DFT results

hybrid DFT (HSE06) predicts that H at an interstitial site next to a substitutional N impurity at the O site in ferroelectric orthorhombic HfO2 (charge +1, spin 1/2, on the O site with 3 Hf at a mean 2.10 Å, about C1 symmetry, nucleus: Hf with 6 O at 2.03 to 2.25 Å and 1 N at 2.22 Å, 2.22 Å from the atom with the most spin) (remark: this charge is never the stable one; the electron may be partly the host's own; the isotropic part lacks core polarization) has a hafnium-177 hyperfine interaction tensor eigenvalue closest to zero of -5.82 MHz, a ¹⁷⁷Hf principal hyperfine coupling constant (middle by magnitude) of -8.00 MHz and a largest-magnitude principal value of the ¹⁷⁷Hf hyperfine tensor of -8.64 MHz.